First-principles data

Crystal & System & Functional & Remark & Total electron-impact ionization cross section at 8 eV [Å²] & Total electron-impact ionization cross section at 10 eV [Å²] & Total electron-impact ionization cross section at 12 eV [Å²] & Total electron-impact ionization cross section at 15 eV [Å²] & Total electron-impact ionization cross section at 20 eV [Å²] & Total electron-impact ionization cross section at 30 eV [Å²] \\
\hline
gaseous LuS & name: lutetium monosulfide & binary-encounter-Bethe (BEB) theory on Hartree-Fock orbitals with an ωB97M-V threshold & not checked against measurements; Hartree-Fock's electronic state may differ from DFT's & 0.242 & 1.49 & 3.12 & 5.08 & 7.19 & 9.26 \\
gaseous V(OMe)4 & name: tetramethoxovanadium & binary-encounter-Bethe (BEB) theory on Hartree-Fock orbitals with an ωB97M-V threshold & not checked against measurements; Hartree-Fock's electronic state may differ from DFT's & 0.0320 & 0.369 & 0.688 & 2.07 & 5.61 & 12.0 \\